According to mBEEF, Fe₂AlGe (Fm-3m) has a density of states N(E) averaged over approximately EF ± 0.2 eV of 0.660 states/eV per atom, a mean Fermi speed of 3.468 10⁵ m/s and a maximum atom-resolved spin moment of 0.000 μB.